Simulation summary

1. hydroxylated MgO(111), with 13.1 bridging OH per nm², Si atom (bonded to 4 Cl, and to O of the surface) of intact adsorbed SiCl4, coverage 1.09 per nm²: HSE06 ΔSCF on r2SCAN+rVV10 geometries (remark: not checked against measurements; a bond of the surface opens) Si 2p3/2 XPS peak shift in binding energy, referenced to Si with 4 bonded Cl neighbours in SiCl₄ vapour -3.90 eV
2. the gas-phase reaction TiCl2(OiPr)2 → TiCl2(OiPr) + OiPr: r2SCAN-D4//PBE0-D3(BJ) (remark: not checked against measurements) bond dissociation enthalpy at 298 K 410.3 kJ/mol
3. monoclinic ordered Hf₀.₅Zr₀.₅O₂ (P2₁), substitutional C on the Zr site, ordered phase of the alloy: DD-RSH-CAM (remark: a charge may not be stable; the carriers may be the host's own) transition level ε(+4/+3) measured from the VBM 1.37 eV, transition level ε(+4/+3) measured down from the CBM 5.38 eV, transition level ε(+3/+2) measured from the VBM 1.48 eV, transition level ε(+3/+2) measured down from the CBM 5.26 eV, transition level ε(+2/+1) measured from the VBM 1.64 eV, transition level ε(+2/+1) measured down from the CBM 5.10 eV
4. IrO2 (P42/mnm), averaged over orientations, single crystal with fully diffuse surfaces: PBEsol + a Boltzmann size-effect model (remark: not checked against measurements; its bulk resistivity comes from a calculation that missed its lab check) ρ_film (5 nm, 295 K) 19.5 uOhm cm, ρ_film (10 nm, 295 K) 14.1 uOhm cm, ρ_film (20 nm, 295 K) 11.2 uOhm cm, ρ_film (50 nm, 295 K) 9.31 uOhm cm
5. amorphous InGaZnO4, O atom (bonded to 3 In and 1 Zn; 3.47 Å from the defect) at an O vacancy (charge 0; the missing O was bonded to 2 In and 2 Zn; nearest metals In at 1.7 Å, Zn at 1.8 Å, In at 2.4 Å, Ga at 3.0 Å and Zn at 3.5 Å): r2SCAN (remark: such values missed their lab check; a learned potential made the glass; includes a lasting rearrangement of the glass) ¹⁷O quadrupolar coupling constant C_Q 1.58 MHz, quadrupolar asymmetry parameter η_Q 0.36
6. amorphous WO3 with 4.1 OH per nm² (a model of tungsten's native oxide) versus methylated amorphous SiO2 (a model of SiOCH), with 2.8 Si-CH3 and 1.4 OH per nm², initial uptake of bis(ethylcyclopentadienyl)ruthenium after the inhibitor (dimethylamino)trimethylsilane (100 Pa; a full layer wherever it stays), precursor at 10 Pa: transition-state theory on rev-vdW-DF2//r2SCAN+rVV10 (no better than guessing on published processes) (remark: this method missed its lab check on sticking probabilities; first steps on ideal surfaces, not a film's selectivity; one patch of a glass that a learned potential made; the slab may have a lower form; this approach missed its lab check on selectivity; uptake on oxidised W is rough) log₁₀ of the uptake selectivity ratio, oxidized W over SiOCH, at 150 °C -13.2, log₁₀ of the uptake selectivity ratio, oxidized W over SiOCH, at 250 °C -11.7
7. tetragonal Ti₃P (P4₂/n): RPBE//rev-vdW-DF2 (remark: not checked against measurements) harmonic Gibbs free energy of formation at 200 °C from solid Ti and black phosphorus -0.826 eV/atom, harmonic Gibbs free energy of formation at 300 °C from solid Ti and black phosphorus -0.821 eV/atom, harmonic Gibbs free energy of formation at 400 °C from solid Ti and black phosphorus -0.816 eV/atom
8. In-Ga-Zn oxide (amorphous, 4:2:3 metal atomic ratio), H atom (neighbours In at 1.83 Å (which has 5 O), In at 2.14 Å (5 O); nearest O at 2.48 and 2.49 Å) at interstitial H (charge -1; as H on metal; nearest metals In at 1.8 Å, In at 2.1 Å, Zn at 2.5 Å, Ga at 2.5 Å and Zn at 3.2 Å): HSE06 on r2SCAN geometries (remark: such values missed their lab check, which had only other elements; a learned potential made the glass; usually not the lowest form at this charge) ²H quadrupole coupling constant C_Q 0.061 MHz, quadrupolar asymmetry parameter η_Q 0.01
9. reaction ZnCl(NH₂)(g) → ZnCl(g) + NH₂(g): B2GP-PLYP-D3(BJ)//ωB97X-D3(BJ) (remark: not checked against measurements) dissociation energy at 0 K 3.46 eV
10. the gas-phase dissociative ionization e⁻ + TaH2F3 → TaHF3⁺ + H + 2 e⁻: PBE0-D3(BJ)//ωB97X-D3(BJ) (remark: not checked against measurements) thermodynamic energy threshold E_thr at 0 K 10.37 eV
11. cubic Nb (Im3̄m), vacancy-mediated Al diffusion, substituting for Nb, as a complex with a vacant Nb site: PBEsol on r2SCAN geometries (remark: the same calculation in r2SCAN missed its lab check on differences between solutes) Q with thermal equilibrium vacancies 3.34 eV, activation energy of diffusion at a fixed vacancy concentration 0.48 eV
12. first TS in the Si-O bond-breaking reaction of HF₂⁻(aq) with the SiO₂ model cluster Si(OH)₃-OSiH₃, no further explicit waters, etchant at 1 mol/L, associative path; at this point: Si-F forms: B3LYP-D4/C-PCM r(Si–O_leaving) 1.669 angstrom, magnitude of the imaginary wavenumber 156 cm^-1, d(Si–F) of the forming bond 2.201 angstrom, entering group–reaction centre–leaving group angle 178 degrees
13. cubic Al (Fm3̄m), Zr substituting for Al at the unstable stacking fault for 1/6[112̄] slip on (111): r2SCAN d_min(Zr–X) at the site nearest the fault plane, X = any neighboring atom 2.811 angstrom, shortest bond length of Zr in the bulk-like region away from the fault 2.865 angstrom, relaxation volume at a bulk-like site far from the fault plane 9.2 Å³
14. wurtzite Al0.75Sc0.25N with Y on 8.33% of the cation sites, (0001) film at +3% biaxial strain, one quasi-random Al32Sc12Y4N48 cell, uniform polarization reversal through the layered hexagonal structure: LDA (remark: the same calculation in r2SCAN+rVV10 missed its lab check; real films switch at far lower fields) intrinsic coercive field from max. dE/dP along the path, forward switching 9.6 MV/cm, intrinsic coercive field from the maximum slope of the switching path, backward 8.2 MV/cm
15. gaseous MoCl2(NCMe), name: (acetonitrile)dichloromolybdenum: CCSD(T)//ωB97X-D3(BJ) (remark: not checked against measurements) IP_vert 8.47 eV, adiabatic ionisation potential (AIP) for forming the rearranged cation 7.57 eV, vertical EA 1.41 eV
16. hexagonal Re (P6₃/mmc), nickel on a rhenium site at an I2-type (0001) stacking fault: r2SCAN (remark: this method missed its lab check) change in fault energy per 1% of sites, estimated for a dilute random solid solution 13.0 mJ/m²
17. single Sb atom on freestanding 1H-NbS₂ monolayer with one S vacancy in the top S layer, adsorption site on approach from below: rev-vdW-DF2 (remark: the same calculation in r2SCAN+rVV10 missed its lab check) out-of-plane position relative to the sheet centre plane -2.24 angstrom
18. gaseous Al(EtCp)(CH3)2, 10 Pa in 100 Pa N₂: unimolecular rate theory on ωB97M-V//PBE0-D3(BJ) (remark: this method missed its lab check on main-group rates) log k upper limit (base 10, k in s⁻¹) for total one-step unimolecular decomposition at 100 °C -12.0, log k upper limit (base 10, k in s⁻¹) for total one-step unimolecular decomposition at 200 °C -6.6, log k upper limit (base 10, k in s⁻¹) for total one-step unimolecular decomposition at 300 °C -3.1, log k upper limit (base 10, k in s⁻¹) for total one-step unimolecular decomposition at 400 °C -0.6, temperature for an upper-limit total one-step unimolecular decomposition rate of 0.01 s⁻¹ 340 °C
19. NEtMe2 adsorbed on hydroxylated α-Al2O3(0001), with 15.3 bridging OH per nm², coverage 0.73 per nm², intact: r2SCAN+rVV10 in VASP (remark: not checked against measurements) adsorption energy (negative if bound) -0.74 eV
20. surface reaction Rh(CH₂CHCH₂)₃_ads → Rh(CH₂CHCH₂)₂(CH₂CHCH)_ads + H_ads on Rh(111) with 3.8 × 10¹⁴ cm⁻² of preadsorbed NH, A = 1.57 nm²: rev-vdW-DF2 C-H bond length in the transition state (breaking bond) 1.53 angstrom, magnitude of the TS imaginary frequency with the slab atoms held fixed 774 cm^-1, net Bader charge of the adsorbate at the transition state -0.23 e, ZPVE correction to the forward barrier height -0.21 eV
21. single Pt dopant replacing a host atom 2.1 Å under the Mo(110) surface: r2SCAN+rVV10 on rescaled rev-vdW-DF2 geometries (remark: the same calculation in rev-vdW-DF2 missed its lab check on pure metals) substitution energy of Pt for Mo relative to bulk Pt and bulk Mo 0.37 eV, energy of segregation from the corresponding site 4.4 Å deep to this site (negative if favorable) 0.04 eV
22. pseudomorphic Zn on Rh(111): PBEsol (remark: the same calculation in r2SCAN+rVV10 missed its lab check on wetting) energy change per atom on transferring metal from its unstrained bulk to monolayer 1 (negative when it wets) -0.85 eV, differential formation energy per atom of monolayer 2 (reference: unstrained bulk metal) -0.10 eV, differential formation energy per atom of monolayer 3 (reference: unstrained bulk metal) -0.04 eV, surface energy change Δγ at 1 ML, with the film metal referenced to its bulk -2.20 J m-2, −E_ads per atom for the first monolayer, relative to free atoms (positive = bound) 2.43 eV, burial energy per atom of the first monolayer, below the substrate's top layer 0.27 eV
23. Ag at the Σ13 (431)[1̄11] STGB in fcc Cu, most stable solute configuration, Γ = 1/0.98 atoms/nm²: r2SCAN shortest Ag–Cu interatomic distance involving the solute 2.59 angstrom, Bader charge on the Ag solute atom -0.07 e, Ag solute Voronoi volume 14.7 Å³
24. In-Ga-Zn oxide (amorphous, 1:3:2 metal atomic ratio), O atom (bonded to 2 Ga and 1 Zn; 2.81 Å from the defect) at an O vacancy holding one H (charge -1; as H on metal; the missing O was bonded to 2 Ga and 1 Zn; nearest metals Zn at 1.2 Å, Ga at 1.8 Å, Ga at 2.2 Å, Zn at 3.1 Å and Zn at 3.6 Å): LAK on r2SCAN geometries (remark: such values missed their lab check; a learned potential made the glass; metals trap two of the electrons, and in HSE06 such forms are almost never as stable as charge +1; includes a lasting rearrangement of the glass) ¹⁷O quadrupolar coupling constant C_Q 5.62 MHz